{"formula": "Cs2Nb3Se6(0001) surface", "sg": "P63/mcm, #193", "xc": "r2SCAN meta-GGA", "surface energy σ [J m⁻²]": 0.20}
{"formula": "Sb3AsS4Br4(100) surface", "sg": "P1, #1", "xc": "r²SCAN+rVV10", "surface energy σ [J m⁻²]": 0.20}
{"formula": "Cs6Pb5InBr18(100) surface", "sg": "P-1, #2", "xc": "r²SCAN+rVV10", "surface energy σ [J m⁻²]": 0.25}
{"formula": "Pt3B(20-21) surface", "sg": "P6322, #182", "xc": "RPBE", "surface energy σ [J m⁻²]": 1.25}
{"formula": "ZrNi4Ge2(111) surface", "sg": "P42/mnm, #136", "case": "ISPIN = 1", "xc": "DFT-LDA", "surface energy σ [J m⁻²]": 2.23}
{"formula": "LuAuAl2", "sg": "P4/mmm", "case": "(110) surface", "xc": "GGA-PBEsol", "surface energy σ [J m⁻²]": 1.25}
{"formula": "TlBi11O6F24(10-1) surface", "sg": "P1, #1", "xc": "r²SCAN+rVV10", "surface energy σ [J m⁻²]": 0.51}
{"formula": "Hf3GeSi5", "sg": "Cmcm", "case": "(331) surface", "xc": "r2SCAN meta-GGA", "surface energy σ [J m⁻²]": 1.51}
{"formula": "Sc2NbN3(110) surface", "sg": "I4/mmm, #139", "xc": "r2SCAN meta-GGA", "surface energy σ [J m⁻²]": 1.39}
{"formula": "Zn3TaN4(010) surface", "sg": "Pmn21, #31", "xc": "r2SCAN meta-GGA", "surface energy σ [J m⁻²]": 0.92}
{"formula": "TbOs2P", "sg": "P21/c", "case": "(110) surface", "xc": "r2SCAN meta-GGA", "surface energy σ [J m⁻²]": 1.34}
{"formula": "K5Th4Ir12Si12(010) surface", "sg": "Cmmm, #65", "xc": "r²SCAN+rVV10", "surface energy σ [J m⁻²]": 0.11}
{"formula": "AlSi2C2N(310) surface", "sg": "Cmc21, #36", "xc": "r²SCAN+rVV10", "surface energy σ [J m⁻²]": 2.58}
{"formula": "Cu24Al7Sn(331) surface", "sg": "Fm-3m, #225", "xc": "r2SCAN meta-GGA", "surface energy σ [J m⁻²]": 1.61}
{"formula": "Ta2Ir2GaSb(102) surface", "sg": "I-42d, #122", "xc": "r²SCAN+rVV10", "surface energy σ [J m⁻²]": 2.58}
{"formula": "K4Ba(CN2)2S(112) surface", "sg": "I4/mmm, #139", "xc": "r2SCAN meta-GGA", "surface energy σ [J m⁻²]": 0.19}
{"formula": "YMg5Zn14O(OH)20F19(11-1) surface", "sg": "P1, #1", "xc": "r2SCAN meta-GGA", "surface energy σ [J m⁻²]": 0.54}
{"formula": "YNiSn3(131) surface", "sg": "Cmmm, #65", "case": "ISPIN = 1", "xc": "r2SCAN meta-GGA", "surface energy σ [J m⁻²]": 0.84}
{"formula": "AgAlCl4(021) surface", "sg": "Cmmm, #65", "xc": "r2SCAN meta-GGA", "surface energy σ [J m⁻²]": 0.14}
{"formula": "LaLuO3", "sg": "R-3", "case": "(11-20) surface", "xc": "r2SCAN meta-GGA", "surface energy σ [J m⁻²]": 1.06}
{"formula": "TaNi2", "sg": "I4/mmm", "case": "(112) surface, no spin", "xc": "GGA-PBEsol", "surface energy σ [J m⁻²]": 2.75}
{"formula": "Ta2W2Co2PbSn(001) surface", "sg": "I4/mmm, #139", "xc": "r2SCAN meta-GGA", "surface energy σ [J m⁻²]": 0.12}
{"formula": "Nb2TeBr3(111) surface", "sg": "C2/m, #12", "xc": "r²SCAN+D4", "surface energy σ [J m⁻²]": 0.20}
{"formula": "Ca2LaMoO5N(001) surface", "sg": "P21, #4", "xc": "r2SCAN meta-GGA", "surface energy σ [J m⁻²]": 0.84}
{"formula": "CsHf4Ta2N9", "sg": "P-1", "case": "(001) surface", "xc": "r2SCAN meta-GGA", "surface energy σ [J m⁻²]": 0.26}
{"formula": "LiMg2Hg2AlS6", "sg": "P1", "case": "(110) surface", "xc": "r²SCAN+rVV10", "surface energy σ [J m⁻²]": 0.52}
{"formula": "NiPt2Si6", "sg": "Immm", "case": "(031) surface, no spin", "xc": "r2SCAN meta-GGA", "surface energy σ [J m⁻²]": 0.91}
{"formula": "ScRhTe", "sg": "F-43m", "case": "(100) surface", "xc": "r²SCAN+rVV10", "surface energy σ [J m⁻²]": 1.40}
{"formula": "AuRhS2(20-21) surface", "sg": "P63/mmc, #194", "xc": "r²SCAN+rVV10", "remark": "may be polar", "surface energy σ [J m⁻²]": 1.04}
{"formula": "ScPd5Sn(113) surface", "sg": "P4/mmm, #123", "xc": "r2SCAN meta-GGA", "surface energy σ [J m⁻²]": 1.53}
{"formula": "Nd2CuInS5(101) surface", "sg": "Pnma, #62", "case": "different surface termination", "xc": "r2SCAN meta-GGA", "surface energy σ [J m⁻²]": 0.73}
{"formula": "CaYGaGeO6(021) surface", "sg": "Pm, #6", "xc": "r²SCAN+rVV10", "surface energy σ [J m⁻²]": 1.64}